DFT results

With PET-OMat-S (machine-learned potential), we obtain for the barium ruthenium cobalt oxide BaRuCoO6 (No. 162) a wavenumber of the lowest-lying optical phonon at the Brillouin zone centre (negative if imaginary) of 43.05 cm^-1.
With rVV10, we obtain for C6H5ClN2 (No. 2) (external pressure of 6 GPa) a wavenumber of the lowest-lying optical phonon at the Brillouin zone centre (negative if imaginary) of 69.82 cm^-1.
With MACE-MPA-0 (machine-learned potential), we obtain for the cesium thulium oxide CsTmO2 (No. 166) a wavenumber of the lowest-lying optical phonon at the Brillouin zone centre (negative if imaginary) of 45.71 cm^-1.
With PBEsol, we obtain for PtCo3 (Pm-3m) (on the lattice of PtCu3) a wavenumber of the lowest-lying optical phonon at the Brillouin zone centre (negative if imaginary) of 91.15 cm^-1.
With PET-OMAD-S+D3(BJ) (machine-learned potential), we obtain for C10H12N2O8S2 (No. 2) (external pressure of 1.5 GPa) a wavenumber of the lowest-lying optical phonon at the Brillouin zone centre (negative if imaginary) of 56.10 cm^-1.
Calculations on L10 NiFe (No. 123) (uniaxial ε_[110] = +2.25%, ε_⊥ = 0) with r2SCAN yield a wavenumber of the lowest-lying optical phonon at the Brillouin zone centre (negative if imaginary) of 200.8 cm^-1.
With MACE-MPA-0 (machine-learned potential), we obtain for TiNb3C2P2 (No. 156) a wavenumber of the lowest-lying optical phonon at the Brillouin zone centre (negative if imaginary) of 108.9 cm^-1.
With PBEsol, we obtain for Ni3FePt4 (P4/mmm) a wavenumber of the lowest-lying optical phonon at the Brillouin zone centre (negative if imaginary) of 56.94 cm^-1.